* amorphous phase of In-Ga-Zn-O with 1:2:1 cation stoichiometry, O atom (bonded to 1 In, 2 Ga and 1 Zn; 3.61 Å from the defect) at interstitial H (charge -1; as H on metal; nearest metals Zn at 1.7 Å, Ga at 1.9 Å, Zn at 2.4 Å, Ga at 2.5 Å and In at 3.4 Å): LAK on r2SCAN geometries (remark: such values missed their lab check; a learned potential made the glass; usually not the lowest form at this charge) oxygen-17 quadrupolar coupling C_Q -2.28 MHz
* non-crystalline In-Ga oxide of metal composition In:Ga = 1:5, O atom (bonded to 1 In and 2 Ga; 3.13 Å from the defect) at interstitial H (charge +1; as a hydroxyl; nearest metals Ga at 2.5 Å, In at 2.6 Å, Ga at 2.6 Å, In at 2.6 Å and Ga at 2.7 Å): r2SCAN (remark: such values missed their lab check; a learned potential made the glass) oxygen-17 quadrupolar coupling C_Q 4.63 MHz, ηQ 0.59
* amorphous phase of In-Ga-Zn-O with 3:2:1 cation stoichiometry, O atom (bonded to 2 In, 1 Ga and 1 Zn; 3.57 Å from the defect) at an O vacancy holding one H (charge +1; as H on metal; the missing O was bonded to 1 In, 2 Ga and 1 Zn; nearest metals Ga at 1.9 Å, In at 2.4 Å, Zn at 2.5 Å, Ga at 2.6 Å and Ga at 3.5 Å): r2SCAN (remark: such values missed their lab check; a learned potential made the glass; the sign means little, as η is near 1) oxygen-17 quadrupolar coupling C_Q -2.27 MHz, ηQ 0.99
* amorphous In-Ga-Zn oxide (In:Ga:Zn = 1:4:1), O atom (bonded to 1 In and 3 Ga; 2.83 Å from the defect) at an O vacancy holding two H (charge 0; as two H on metals; the missing O was bonded to 3 Ga and 1 Zn; nearest metals Ga at 1.7 Å, Ga at 2.0 Å, Ga at 2.4 Å, Zn at 2.7 Å and Ga at 3.5 Å): LAK on r2SCAN geometries (remark: such values missed their lab check; a learned potential made the glass) oxygen-17 quadrupolar coupling C_Q 1.81 MHz